We ran r2SCAN+U+rVV10 on Cl4 Fe1 Tl1 (P21/m) and found that its DOS effective mass md* of the conduction band is 17 m_0, its effective conduction band density of states (300 K) is 1.7e+21 cm⁻³, its spacing of the two lowest conduction bands in the spin channel of the CBM is 0.00 eV, its mh is 3.4 m_0, its density of states effective mass of holes is 5.6 m_0 and its VB effective density of states at 300 K is 3.3e+20 cm⁻³. When Au1 Na5 O4 (C2/m) is calculated with r2SCAN meta-GGA, the DOS effective mass md* of the conduction band is 1.7 m_0, the effective conduction band density of states (300 K) is 5.8e+19 cm⁻³, the CB1–CB2 separation is 0.58 eV, the mh is 3.2 m_0, the density of states effective mass of holes is 4.0 m_0 and the VB effective density of states at 300 K is 2e+20 cm⁻³.